Simulation summary

Task: estimate the DFT-PBEsol result for the sodium titanium oxide Na2TiO3 (space group #44).
Answer: formation energy -2.47 eV atom⁻¹
In experiments on Na2TiO3 (A), the formation enthalpy is -1576.1 kJ/mol, or -2.7226 eV/atom (298 K).

Task: estimate the optPBE-vdW result for Zn3CdSe3Te (space group #156) (+0.75% [11-20] uniaxial strain).
Answer: mean atomic volume 27.0 Å^3/atom